## monoclinic ordered Hf<sub>0.5</sub>Ti<sub>0.5</sub>O<sub>2</sub>(010) surface in P2<sub>1</sub>/m, 3.6 Å thick layer
MACE-MPA-0 (machine-learned potential) results
surface energy: 0.42 J/m²

## chalcopyrite CuInSe<sub>2</sub>(110) surface, 4.1 Å thick layer
DFT (PBE) results
remark: doubtful: it includes the strain energy of another functional's geometry
surface energy: 0.30 J/m²